DFT-PBEsol gives neutral F in an interstitial position in tetragonal ordered Mg0.5Zn0.5O in P4/mmm (32-atom cell) a greatest distance moved by any host atom of 0.932 angstrom.
PET-OMAD-S (machine-learned potential) gives Li4I3Cl in Pm-3m (remark: doubtful: the cell and its end members may not have kept one structure) an energy relative to the composition-weighted average of LiCl and LiI in their Fm-3m forms of 52.33 meV/atom.
DFT-PBE predicts that the (100) surface of Mg6SiGe2 in Immm (9.1 Å film) has a γ_surf of 0.74 J m⁻².
Experiment gives CV (Fm-3m) a work function of 3.85 eV (298 K). DFT (LDA) predicts that the (001) face of rock-salt CV in Fm-3m (6.2 Å film) has an electron work function of 4.58 eV.